First-principles data

crystal	symmetry	case	theory	result
Mg3InN (magnesium indium nitride)	Pm-3m	(3 1 0) surface	DFT-r2SCAN	workfunction 3.58 eV
magnesium selenate (MgSeO4)	Cmcm	-	r²SCAN+U+rVV10	volume 11.9 Å³ per atom
L-antimony(III) oxyfluoride	-	-	DFT-r2SCAN	shear modulus of elasticity 8 GPa; Young's modulus 21 GPa
hexagonal ZrO	P-62m	-	r²SCAN, for its lowest face	surface energy γ 1.68 J m-2; WF 3.14 eV
CsClF2	R-3m	-	r²SCAN+rVV10	heat of formation -1.93 eV per atom
intermetallic MgZn2In	P4/mmm	ISPIN = 1	r²SCAN+rVV10	volume 18.1 Å³ per atom
SrGa2Te4	Cccm	-	HSE06 with spin-orbit coupling where it matters, at 300 K	density of states effective mass of holes calculated with the HSE06 hybrid functional 0.65 m_e
intermetallic Pr5AgSn3	P6_3/mcm	-	r²SCAN+rVV10	shear modulus of elasticity 34 GPa; Young's modulus 86 GPa